First-principles data

Task: estimate the r²SCAN+rVV10 result for one HCl molecule in non-crystalline SiO2 (single-cell bottleneck in a ring containing 7 silicon and 7 oxygen atoms, center-to-nearest-atom distance 2.22 Å in the pristine glass, closest approach 2.04 Å between H and O) (remark: a learned potential made the glass).
Answer: hop distance over the barrier 4.2 Å, largest net host-atom displacement for the hop across the barrier 0.2 Å, activation energy for that single hop out of the shallower well (coarser computational settings) 1.15 eV and energy barrier for that single jump from its lower-energy side at coarser settings 1.72 eV